First-principles data

## fluorinated m-HfO₂(001) with 7.6 bridging F/nm², intact adsorbed hexafluoroacetylacetone (enol), coverage 0.95 per nm²
r²SCAN on r²SCAN+rVV10 geometries results
remark: one of several forms of this termination; the surface is metastable, as it has a lower form; at best metastable, as a reacted form is lower
ΔE_vac relative to the adsorbate-free surface: -0.11 eV